Calculated properties

| Compound | Case | Theory | Remark | Result |
|---|---|---|---|---|
| a free-standing (110) film of 6 cation layers cut from tetragonal (P42/nmc) Hf0.5Zr0.5O2 | indexed on a 3.6 × 3.6 × 5.2 Å cell, Hf and Zr in alternate planes, with 4 H2O taken up on each face per 26 Å² cell | r2SCAN+rVV10 | not checked against measurements; some molecules are loosely bound and turn easily; sensitive to the arrangement of H | absolute vacuum-level difference between the two surfaces 0.01 eV; ionization energy shift with respect to the bare film (referenced to the bulk band edge, average of both faces) -1.47 eV |
| slab model of the monoclinic ZrO2 (011) surface (P21/c, free-standing, 8 cation layers) | after adsorption of 1 NH3 per 38 Å² on each of the two surfaces | r2SCAN on r2SCAN+rVV10 geometries | not checked against measurements; sensitive to the arrangement of H | absolute vacuum-level difference between the two surfaces 0.01 eV |